| Crystal | Symmetry | System | Theory | Result |
|---|---|---|---|---|
| orthorhombic Al₈SiCN₄S₂ | #38 | - | DFT-PBEsol | formation energy -0.73 eV per atom |
| Ba₂TaAs₃ | - | slab cut parallel to the (100) plane, ~13 Å thick, indexed on the ordered crystal's axes, outermost As replaced by P | DFT-HSE06 | calculated electronic band gap 0.00 eV |
| tetragonal Nb₃Se₂ | #139 | - | HSE06+D3(BJ) | calculated electronic band gap 0.00 eV |
| orthorhombic Mo₄IrPt₂Ni | #38 | - | DFT-r2SCAN | cell length a 4.455 angstrom; cell parameter along the b axis 5.492 angstrom; c 9.587 angstrom; density ρ 14.51 g/cm3; average nearest-neighbor distance 2.719 angstrom; average distance d_avg from Ir to the 12 nearest atoms 2.748 angstrom |